MgAl2HfN4 in P2/m
functional: PET-OMAD-S (machine-learned potential)
Debye temperature (elastic): 733.2 K

ordered Cd0.5Zn0.5Se0.25Te0.75 in P-4m2
functional: LDA
Debye temperature (elastic): 198.5 K

ordered HfSe0.5S0.5 in Imma
functional: BEEF-vdW
Debye temperature (elastic): 267.3 K

Be3CdS3Se in R3m
functional: PBEsol
Debye temperature (elastic): 420.7 K

Zr3MoN4 in Pmm2
functional: PBEsol
Debye temperature (elastic): 656.9 K

MgYSn2 in P4/mmm
functional: LDA
Debye temperature (elastic): 247.2 K

CaYAgIn in F-43m
functional: PBEsol
Debye temperature (elastic): 232.4 K

Al2CO in P-4m2
functional: PET-OMat-S (machine-learned potential)
Debye temperature (elastic): 855.9 K

TlCdBiCl6 in P312
functional: PBEsol
Debye temperature (elastic): 122.0 K

ZnAg2TiS4 in I-4
functional: PBEsol
Debye temperature (elastic): 215.4 K

BaB2ZrS3O3 in P1
functional: PBE0-1/3
Debye temperature (elastic): 354.9 K

CsRbMg2P2 in P4mm
functional: PBEsol
Debye temperature (elastic): 253.8 K

ordered AlP0.25As0.5Sb0.25 in P-4m2
functional: LDA
Debye temperature (elastic): 377.8 K

ordered CuInSe0.5S0.5Te in C2
functional: PBEsol
Debye temperature (elastic): 219.4 K

HfSn2PtS8 in C2/m
functional: PBEsol
Debye temperature (elastic): 260.4 K

Sr2Sb2O5 in C2/m
functional: N12
Debye temperature (elastic): 241.8 K

ordered Cd0.5Hg0.25Zn0.25S in P3m1
functional: PBEsol
Debye temperature (elastic): 219.6 K

In3BiSb4O12 in P1
functional: SevenNet-l3i5 (machine-learned potential)
Debye temperature (elastic): 210.4 K

TiPt2Cu in I4/mmm
functional: PBEsol
Debye temperature (elastic): 360.6 K

YInS2 in R-3m
functional: PBEsol
Debye temperature (elastic): 280.3 K

L10 TaIr
functional: HSEsol
Debye temperature (elastic): 336.4 K

Sc3Ni6Zn2In in Immm
functional: SevenNet-0 (machine-learned potential)
Debye temperature (elastic): 184.6 K

LuGa4N5 in I4/m
functional: PBEsol
Debye temperature (elastic): 572.6 K

TaNb2 in Cmcm
functional: PBEsol
Debye temperature (elastic): 260.4 K

ordered Sr0.25Ca0.75S in Cmmm
functional: PBEsol
Debye temperature (elastic): 420.0 K

Na3Sr3P2Sb in P-62m
functional: PBEsol
Debye temperature (elastic): 308.9 K

La2ZnGa in P4/mmm
functional: PBEsol
Debye temperature (elastic): 216.2 K

Pb2ZrHfO6 in R3m
functional: PBEsol
Debye temperature (elastic): 349.8 K

Li2BaHfO4 in I-42m
functional: PBEsol
Debye temperature (elastic): 308.2 K

LiIrTe2 in R-3m
functional: HSE06
Debye temperature (elastic): 192.1 K

ordered Rb0.5Na0.5MgP in P4mm
functional: SG4
Debye temperature (elastic): 292.5 K

Na2GeTeO6 in R-3
functional: PBEsol
Debye temperature (elastic): 600.9 K